1. a free-standing (010) film of 4 cation layers cut from polar orthorhombic (Pca21) HfO2, polar axis c, with 2 H2O taken up on each face per 26 Å² cell: r2SCAN+rVV10 (remark: not checked against measurements; sensitive to the arrangement of H; the k-mesh can miss a band edge) VBM depth below the mean vacuum level of the two faces 7.27 eV, EA (average of both surfaces) 2.21 eV, calculated bandgap (counting any surface states) 5.06 eV